First-principles data

intermetallic Ir$_{2}$CuZn (P4mm) was studied in PBEsol, where its near-Fermi-level density of states (DOS, window half-width ≈ 0.2 eV) equals 0.724 states/eV per atom, its avg. Fermi velocity v$_{F}$ equals 3.585 10⁵ m/s, its shear modulus (VRH average) equals 100.2 GPa, its aggregate Young's modulus Y (VRH) equals 260.9 GPa, its second-order elastic constant C$_{11}$ equals 425.8 GPa and its second-order elastic constant C$_{12}$ equals 127.9 GPa.